Computed values

cubic NbCoPb (space group F-43m), (110) facet, 10.6 Å film
functional: DFT (PBEsol)
specific surface energy: 2.05 J m⁻²

α-Bi2Pd, (110) facet, 8.2 Å film
functional: DFT (r2SCAN)
remark: doubtful: it includes the strain energy of another functional's geometry
specific surface energy: 0.67 J m⁻²

h-TiAl2, (100) facet, 9.8 Å film
functional: PET-MAD-S 1.6 (machine-learned potential)
specific surface energy: 1.89 J m⁻²

tetragonal RbCuTe (space group P4/nmm), (100) facet, 4.7 Å film
functional: DFT (PBE)
specific surface energy: 0.13 J m⁻²

tetragonal LaSbTe (space group P4/nmm), (100) facet, 4.4 Å film
functional: DFT (PBEsol)
remark: doubtful: it includes the strain energy of another functional's geometry
specific surface energy: 0.66 J m⁻²

PtNiSi2 (space group Pmc21), (010) surface, 11.5 Å film
functional: DFT-LDA
specific surface energy: 2.44 J m⁻²

trigonal Cd2SeTe (space group P3m1), (11-20) facet, 4.5 Å film
functional: DFT (PBE)
specific surface energy: 0.15 J m⁻²

rhombohedral Au2InSnSb2 (space group R3m), (11-20) facet, 7.3 Å film
functional: DFT (PBE)
specific surface energy: 0.34 J m⁻²